| formula | system | method | remark | result |
|---|---|---|---|---|
| ruthenium (0001) with 100% of its fcc hollows filled by adsorbed H | reaction HfCp(NMe2)3 → Hf(C5H5)(NMe2)2* + NMe2* (HfCp(NMe2)3 = (cyclopentadienyl)tris(dimethylamido)hafnium), in-plane cell area 1.01 nm² | r²SCAN+rVV10 | this method missed its lab check on barriers; a lower path may exist; a lower, reacted state exists; crowded by its periodic images | surface reaction barrier starting from the adsorbed state 2.09 eV |
| α-cristobalite SiO₂(101) with 4.9 single Si-OH groups per nm² | reaction Hf-O-H* + TiCl4 → Hf-O-TiCl3* + HCl (next cycle's ligand exchange; following O-H* + HfCl4 → O-HfCl3* + HCl and then O-HfCl3* + H2O → O-HfCl2(OH)* + HCl and then O-HfCl2(OH)* + H2O → O-HfCl(OH)2* + HCl and then O-HfCl(OH)2* + H2O → O-Hf(OH)3* + HCl; the grafted Hf is bonded to one O and one OH of the surface), in-plane supercell area 1.63 nm² | rev-vdW-DF2//r²SCAN+rVV10 | r2SCAN+rVV10 missed its lab check on barriers; a lower path may exist; other bonds change too | E_a from the start of the path 1.02 eV; transition-state energy relative to the separated reactants -0.17 eV; barrier for the back reaction of the adsorbed products 0.18 eV; overall energy barrier including desorption (largest rise from any state to a later one) 1.08 eV |
| borophosphosilicate glass with three B and two P to 14 Si (modelled as Si28B6P4O75) | reaction P=O + NH3 → P(NH2)-OH of one molecule with one P=O bond, at one 1.45 Å bond picked as typical, with the attacked P bonded to O at 1.45, O at 1.56, O at 1.56 and O at 1.58 Å, and the double bond's O to 1 P | r²SCAN+rVV10 | barely checked against measurements; the glass is a bond-switching model; other bonds change too; probably about 0.2 eV too low, to judge by coupled cluster on molecules; includes the molecule's move from another atom, where it may react more easily | barrier to reaction from the molecule's energetically most favourable state beside the bond 1.43 eV |
| bare W(110) slab | reaction MoCl5 → MoCl4* + Cl*, in-plane cell area 1.13 nm² | rev-vdW-DF2//r²SCAN+rVV10 | r2SCAN+rVV10 missed its lab check on barriers; a lower, reacted state exists; its electronic state is in doubt | surface reaction barrier starting from the adsorbed state 0.05 eV |
| H-passivated Si(100)-(2×1), each dimer atom bonded to one H | reaction Si-H* + Hf(OMe)4 → Si-Hf(OMe)3* + MeOH (ligand exchange on a hydrogen-ended surface), in-plane supercell area 1.18 nm² | RPBE//r²SCAN+rVV10 | not checked against measurements | barrier height referenced to the adsorbed state 1.08 eV; transition-state energy relative to the separated reactants 1.64 eV; barrier for the back reaction of the adsorbed products 0.60 eV; overall energy barrier including desorption (largest rise from any state to a later one) 1.64 eV |
| amorphous Si3N4 with 4.3 NH2 and 4.3 NH per nm² | reaction OctPO3H2 → C8H18O3P* + H* (by O-H scission, opening one of the surface's Si-N bonds; OctPO3H2 = octylphosphonic acid), 2.33 nm² cell | optB88-vdW//r²SCAN+rVV10 | r2SCAN+rVV10 missed its lab check on barriers; a higher saddle may lie on the way; its edge-sharing tetrahedra may be unusually reactive; one patch of a glass that a learned potential made; the slab has a lower form | surface reaction barrier starting from the adsorbed state 0.08 eV; transition-state energy relative to the separated reactants -1.94 eV; highest barrier measured from an on-path minimum 0.18 eV |
| surface-fluorinated monoclinic HfO₂(1̄11) (F coverage: 18.3 atoms/nm²) | ligand transfer F* + SiCl4 → Cl* + SiFCl3, which hands Cl to a top Hf atom (originally bonded to 5 F and 3 O), 1.31 nm² slab cell | RPBE//r²SCAN+rVV10 | r2SCAN+rVV10 missed its lab check on barriers; the starting site has a lower form; the surface is metastable, as it has a lower form | E(TS) − E(adsorbed state) 1.64 eV; transition-state energy relative to the separated reactants 1.97 eV; E_TS − E_products(ads) 0.66 eV |
| clean (101̄0)-oriented GaN surface | reaction Mg(C5H5)2(g) → MgC5H5* + C5H5* (dissociative adsorption; MgC5H5 goes to the N atom and C5H5 to the Ga atom) at two top atoms that surface each other across a trough (bare Ga and bare N), in-plane supercell area 1.32 nm² | HSE06-D3(BJ)//r²SCAN+rVV10 | r2SCAN+rVV10 missed its lab check on barriers; a higher saddle may lie on the way; a lower path may exist; crowded by its periodic images; the saddle covers only a later part of the step | E_a from the start of the path 0.42 eV; transition-state energy relative to the separated reactants -2.60 eV; E_a,rev 0.17 eV |
| bare Cu(111) slab | reaction SiH4 → SiH3* + H*, in-plane cell area 0.88 nm² | r²SCAN+rVV10 | this method missed its lab check on barriers; the saddle may be that of another motion | surface reaction barrier starting from the adsorbed state 0.01 eV; transition-state energy relative to the separated reactants -0.59 eV; highest barrier measured from an on-path minimum 0.11 eV |
| a-Al₂O₃ with a surface OH coverage of 7.2 per nm² | reaction C6H6N* + H2O → aniline + OH* at a full inhibitor layer of aniline (bound by aniline + OH* → C6H6N* + H2O; 4.5 per nm²), in-plane cell area 1.11 nm² | rev-vdW-DF2//r²SCAN+rVV10 | r2SCAN+rVV10 missed its lab check on layers' densities and losses; a higher saddle may lie on the way; one patch of a glass that a learned potential made; the slab has a lower form | surface reaction barrier starting from the adsorbed state 1.23 eV; transition-state energy relative to the separated reactants 0.37 eV |
| a-InGaZnO₄ with a surface OH coverage of 6.9 per nm² | reaction O-H* + SiMe3(NMe2) → O-SiMe3* + HNMe2 (SiMe3(NMe2) = (dimethylamino)trimethylsilane), in-plane cell area 1.16 nm² | r²SCAN+rVV10 | this method missed its lab check on barriers; one patch of a glass that a learned potential made; the slab has a lower form | surface reaction barrier starting from the adsorbed state 0.54 eV; transition-state energy relative to the separated reactants -0.48 eV |
| monoclinic ZrO₂(1̄11) with a bridging hydroxyl coverage of 4.5 OH/nm² | reaction O-H* + BCl3 → O-BCl2* + HCl (first ligand exchange), in-plane supercell area 1.33 nm² | ωB97M-V//r²SCAN+rVV10 | r2SCAN+rVV10 missed its lab check on barriers | barrier height referenced to the adsorbed state 1.18 eV; transition-state energy relative to the separated reactants -1.23 eV; activation energy of the reverse reaction starting from an intermediate 1.73 eV |
| 4H-SiC(0001) slab whose top-layer Si atoms are each capped with a single H | etch step (*C)3SiH + HF(g) + HF(g) → (*C)3SiF + HF(g) + H2(g) (HF replacing H, with a second HF as the proton's relay), A_cell = 0.98 nm² | RPBE//r²SCAN+rVV10 | r2SCAN+rVV10 missed its lab check on barriers; on the hexagonally stacked one of this polytype's two terraces | E_act (adsorbed reactants → TS) 1.86 eV; transition-state energy relative to the separated reactants 1.70 eV; transition-state energy relative to the adsorbed products 2.90 eV |
| Ti(0001) with 0.8 F/nm² on the terrace | etch step *Ti + *F → TiF(g) (the Ti is an adatom, and takes F from the terrace), 1.19 nm² slab cell | rev-vdW-DF2//r²SCAN+rVV10 | not checked against measurements; a higher saddle may lie on the way; its electronic state is in doubt; r2SCAN+rVV10's magnetism here may be an artefact | reaction barrier 0.47 eV; E_TS − E_products(ads) 0.18 eV |
| Si(001)-(2×1):H with one Ge atom at the nearest non-bonded equivalent top-layer site to the reaction site | reaction H* + H* → H2(g) (recombinative desorption) at neighbouring atoms of two dimers in one row (Si-H and Si-H), in-plane supercell area 2.36 nm² | HSE06-D3(BJ)//r²SCAN+rVV10 | r2SCAN+rVV10 missed its lab check on barriers | energy barrier 2.31 eV; barrier for the back reaction of the adsorbed products 0.06 eV; overall energy barrier including desorption (largest rise from any state to a later one) 2.33 eV |
| wurtzite CoO(0001) with 5.7 bridging OH per nm² (a model of cobalt's native oxide) | reaction C6H6N* + H2 → aniline + H* at a full inhibitor layer of aniline (bound by aniline + OH* → C6H6N* + H2O; 3.6 per nm²), 1.40 nm² cell | HSE06-D3(BJ)//r²SCAN+rVV10 | r2SCAN+rVV10 missed its lab check on layers' densities and losses; includes a rearrangement of the surface; the reference surface relaxed to a lower form; the surface rearranged as it relaxed | surface reaction barrier starting from the adsorbed state 0.51 eV |